Computed values

Meep, on r²SCAN run on Ta7Fe6 in R-3m finished: wire grid polarizer contrast ratio at 193 nm = 19.0 dB, 193 nm transmittance as a wire-grid polarizer = 33 %
Meep, on r²SCAN+rVV10 run on Bi₃TeSe₆ in P2₁/m, no. 11 finished: wire grid polarizer contrast ratio at 193 nm = 9.0 dB, 193 nm transmittance as a wire-grid polarizer = 23 %
Meep, on r²SCAN+U with the gap of HSE06 run on FeV2O6 in C2/c finished: wire grid polarizer contrast ratio at 193 nm = 24.7 dB, 193 nm transmittance as a wire-grid polarizer = 29 %
Meep, on r²SCAN with the gap of HSE06 run on spinel ZnGa2O4 in Fd-3m finished: wire grid polarizer contrast ratio at 193 nm = 7.2 dB, 193 nm transmittance as a wire-grid polarizer = 64 %
Meep, on r²SCAN run on PdCu4 in P42/m finished: wire grid polarizer contrast ratio at 193 nm = 11.2 dB, 193 nm transmittance as a wire-grid polarizer = 24 %
Meep, on r²SCAN with the gap of HSE06 run on TbTaO₄ in C2/c, no. 15 finished: wire grid polarizer contrast ratio at 193 nm = 10.2 dB, 193 nm transmittance as a wire-grid polarizer = 29 %
Meep, on r²SCAN+rVV10 with the gap of HSE06 run on In₃GaSb₄ in P4̄3m, no. 215 finished: wire grid polarizer contrast ratio at 193 nm = 11.3 dB, 193 nm transmittance as a wire-grid polarizer = 29 %
Meep, on r²SCAN run on Mg2Ga5 in I4/mmm finished: wire grid polarizer contrast ratio at 193 nm = 4.5 dB, 193 nm transmittance as a wire-grid polarizer = 27 %
Meep, on r²SCAN with the gap of HSE06 run on CaAlGeH in P63mc finished: wire grid polarizer contrast ratio at 193 nm = 15.3 dB, 193 nm transmittance as a wire-grid polarizer = 29 %
Meep, on r²SCAN+rVV10 with the gap of HSE06 run on Li2PbGeS4 in I-42m finished: wire grid polarizer contrast ratio at 193 nm = 37.3 dB, 193 nm transmittance as a wire-grid polarizer = 26 %
Meep, on r²SCAN with the gap of HSE06 run on YCrO₃ in Pnma, no. 62 finished: wire grid polarizer contrast ratio at 193 nm = 11.0 dB, 193 nm transmittance as a wire-grid polarizer = 45 %
Meep, on r²SCAN run on CrV2Te4 in C2/m finished: wire grid polarizer contrast ratio at 193 nm = 23.0 dB, 193 nm transmittance as a wire-grid polarizer = 28 %
Meep, on r²SCAN with the gap of VASP's G₀W₀@r²SCAN run on spinel ZnCr₂O₄, gap: G0W0, wavelength: 193, period: 100, width: 30, height: 150 finished: wire grid polarizer contrast ratio at 193 nm = 18.8 dB, 193 nm transmittance as a wire-grid polarizer = 20 %
Meep, on r²SCAN with the gap of HSE06 run on wadsleyite-type Mn₂GeO₄ finished: wire grid polarizer contrast ratio at 193 nm = 16.3 dB, 193 nm transmittance as a wire-grid polarizer = 42 %
Meep, on r²SCAN with the gap of HSE06 run on NiTaO4 in P2/c finished: wire grid polarizer contrast ratio at 193 nm = 39.7 dB, 193 nm transmittance as a wire-grid polarizer = 26 %
Meep, on r²SCAN with the gap of HSE06 run on Al₂GeTe in I4̄2d, no. 122 finished: wire grid polarizer contrast ratio at 193 nm = 16.4 dB, 193 nm transmittance as a wire-grid polarizer = 34 %
Meep, on r²SCAN+U with the gap of HSE06 run on Li₃Hf₂V₃O₁₀ in P1̄, no. 2, gap: HSE06, wavelength: 193, period: 100, width: 30, height: 150 finished: wire grid polarizer contrast ratio at 193 nm = 9.2 dB, 193 nm transmittance as a wire-grid polarizer = 57 %
Meep, on r²SCAN run on Zr3MnOs2 in P4/mmm, gap: HSE06, wavelength: 193, period: 100, width: 30, height: 150 finished: wire grid polarizer contrast ratio at 193 nm = 20.2 dB, 193 nm transmittance as a wire-grid polarizer = 36 %
Meep, on r²SCAN+rVV10 run on Sn₃Te₂Se in P3̄m1, no. 164 finished: wire grid polarizer contrast ratio at 193 nm = 14.0 dB, 193 nm transmittance as a wire-grid polarizer = 25 %
Meep, on r²SCAN+rVV10 run on Gd₃AsS₂ in P3̄m1, no. 164 finished: wire grid polarizer contrast ratio at 193 nm = 30.4 dB, 193 nm transmittance as a wire-grid polarizer = 27 %
Meep, on r²SCAN with the gap of VASP's r²SCAN+rVV10 run on Ge-I, gap: own, wavelength: 193, period: 100, width: 30, height: 150 finished: wire grid polarizer contrast ratio at 193 nm = 14.4 dB, 193 nm transmittance as a wire-grid polarizer = 34 %
Meep, on r²SCAN+U with the gap of VASP's G₀W₀@r²SCAN run on Sc₃VO₆ in R3̄, no. 148, gap: G0W0, wavelength: 193, period: 100, width: 30, height: 150 finished: wire grid polarizer contrast ratio at 193 nm = 16.0 dB, 193 nm transmittance as a wire-grid polarizer = 18 %
Meep, on r²SCAN+rVV10 run on NiIr₃ in I4/mmm, no. 139 finished: wire grid polarizer contrast ratio at 193 nm = 10.9 dB, 193 nm transmittance as a wire-grid polarizer = 27 %
Meep, on r²SCAN+rVV10 run on Magnéli phase V₆O₁₁, gap: HSE06, wavelength: 193, period: 100, width: 30, height: 250 (remark: a lower bound) finished: wire grid polarizer contrast ratio at 193 nm = 60.9 dB